With RPA@r2SCAN, we obtain for anti-NiAs-type niobium nitride (optimized at 1.5 GPa, initially NiAs-type) an enthalpy relative to the P63/mmc structure of -31.11 meV/atom.
With MEAM (force field), we obtain for manganese (Fm-3m, #225) (at a pressure of 10 GPa) an enthalpy relative to the P63/mmc structure of 3.29 meV/atom.